Calculated properties

Crystal	Space group	System	Theory	Workfunction [eV]	experiment
tetragonal SrPtCuGa₂(103) surface	P4/nmm, No. 129	outermost layer CuGa, subsurface Pt	DFT-r2SCAN	3.67	-
orthorhombic Sc₃NiC₄(001) surface	Immm, No. 71	outermost layer Sc, subsurface 2 C	DFT-r2SCAN	1.93	-
Hf2Ni3Si4	Cmce	(010) surface, ending in Ni over Si	DFT-r2SCAN	4.47	-
hexagonal YbPdPb(101̄0) surface	P6̄2m, No. 189	outermost layer YbPdPb, subsurface Pb	DFT-r2SCAN	3.77	-
LaRu3Si2	P6/mmm	(11-21) surface, ending in Ru over LaRu2Si2	DFT-r2SCAN	4.44	-
tetragonal ScTi₂Ga₄(101) surface	I4/mmm, No. 139	outermost layer 2 Ga, subsurface Ti	DFT-r2SCAN	4.52	-
hexagonal YCuSi(0001) surface	P6₃/mmc, No. 194	outermost layer CuSi, subsurface Y	DFT-r2SCAN	5.07	-
L12 NbRh₃(100) surface	-	outermost layer 2 Rh, subsurface NbRh	DFT-r2SCAN	4.52	-
trigonal La₃Al₄Ge₆(101̄0) surface	P3̄m1, No. 164	outermost layer AlGe₂ (out of Al₂Ge₃), subsurface AlGe₂ (out of Al₂Ge₃) and 3 La	DFT-r2SCAN	4.45	-
hexagonal Mg₁₅Si(0001) surface	P6̄m2, No. 187	outermost layer 4 Mg, subsurface Mg	DFT-r2SCAN	3.80	-
tetragonal Pt₄Si(113) surface	P4/nmm, No. 129	outermost layer 2 Pt, subsurface Si	DFT-r2SCAN	5.49	-
trigonal Ti₃O(0001) surface	P312, No. 149	outermost layer half a plane of O, subsurface 3 Ti	DFT-r2SCAN	4.24	-
cubic LiCu₂Si(111) surface	Fm3̄m, No. 225	outermost layer half a plane of Li, subsurface Cu	DFT-r2SCAN	3.20	-
tetragonal TiCuSi₂(001) surface	P4/nmm, No. 129	outermost layer 2 Cu, subsurface Si	DFT-r2SCAN	4.75	-
orthorhombic TaW(110) surface	Cmmm, No. 65	outermost layer half a plane of W, subsurface Ta	DFT-r2SCAN	4.44	-
orthorhombic LaCo₂AsN(001) surface	Cmcm, No. 63	outermost layer half a plane of LaAs, subsurface Co	DFT-r2SCAN	3.02	-
monoclinic Mn₃CoB₄(100) surface	Pm, No. 6	outermost layer CoB, subsurface MnB	DFT-r2SCAN	4.92	-
orthorhombic Y₂Ru₂In(101) surface	Immm, No. 71	outermost layer Y, subsurface 2 Ru	DFT-r2SCAN	2.75	-
shandite Ni₃Pb₂S₂(101̄1) surface	-	outermost layer half a plane of NiPb, subsurface S	DFT-r2SCAN	4.44	-
Cs-I(110) surface	-	outermost layer Cs, subsurface Cs	DFT-r2SCAN	2.03	work function 2.18 eV (bcc, single crystal, (110) face)
monoclinic Sc₈C₂N₃(110) surface	C2/m, No. 12	outermost layer 2 Sc, subsurface CN	DFT-r2SCAN	3.16	-
hexagonal Ca₂RhAl₃(101̄1) surface	P6₃/mmc, No. 194	outermost layer Ca, subsurface Ca and 2 Al	DFT-r2SCAN	2.36	-
GdAu	Cmcm	(001) surface, ending in GdAu over GdAu	DFT-r2SCAN	3.40	-
cubic VAl₁₀(111) surface	Fd3̄m, No. 227	outermost layer 3 Al, subsurface 3 Al and 6 Al	DFT-r2SCAN	4.52	-
orthorhombic TaCrP(100) surface	Pnma, No. 62	outermost layer P, subsurface Cr	DFT-r2SCAN	4.58	-
orthorhombic Fe₃Co(101) surface	Immm, No. 71	outermost layer Fe, subsurface Fe and Fe	DFT-r2SCAN	3.90	-
cubic HfSb(111) surface	P2₁3, No. 198	outermost layer half a plane of Sb, subsurface Hf	DFT-r2SCAN	4.06	-
GaIrO4	I41md	(101) surface, ending in O over IrO2, O and Ir	DFT-r2SCAN	6.22	-
CsCl-type CaPd(111) surface	Pm3̄m, No. 221	outermost layer half a plane of Pd, subsurface Ca	DFT-r2SCAN	3.10	-
EuZnGe	P63/mmc	(0001) surface, ending in half a plane of Eu over ZnGe	DFT-r2SCAN	1.97	-
C15 TaV2	Fd-3m	(311) surface, ending in half a plane of V over Ta	DFT-r2SCAN	4.05	-
YRh3O6	Cmmm	(110) surface, ending in 2 O over YRh	DFT-r2SCAN	6.38	-